| Crystal | Symmetry | Functional | Volume [Å³ per atom] |
|---|---|---|---|
| Rh2ZrS5 | Cmcm | r2SCAN+rVV10 | 17.0 |
| monoclinic Co3Ag3Sb4 | C2/m, no. 12 | r2SCAN+rVV10 | 17.7 |
| Si2BAs | C222 | r2SCAN meta-GGA | 16.2 |
| tetragonal MgFe3Cu2Al4 | P4/mmm, no. 123 | rev-vdW-DF2 | 12.6 |
| Cu2SnPS4F | P21 | r2SCAN+rVV10 | 18.6 |
| KFeCrV2O8(OH) | P21/m | r2SCAN meta-GGA | 12.8 |
| triclinic Fe7(BF4)2F18 | P-1, no. 2 | r2SCAN+U | 12.7 |
| Sr7Ga4HfTa4O24 | P1 | r2SCAN meta-GGA | 12.5 |